ZrNiO3 (R-3, no. 148); rigid-ion Morse (force field); B0 162 GPa
CrNaCs2F6 (Fm-3m, no. 225); LDA+U; B0 57 GPa
RuW5Ta6 (Immm, no. 71); GGA-PBEsol; B0 267 GPa
ScPd6Te (P4/mmm); HSE06; B0 147 GPa